Simulation summary

Compound	Space group	Functional	Average volume per atom [Å3/atom]
Fe₂NiV₆O₁₈	P1̄, no. 2	PBE+U	12
Pb₂SbNbO₆	Amm2, no. 38	PBEsol	16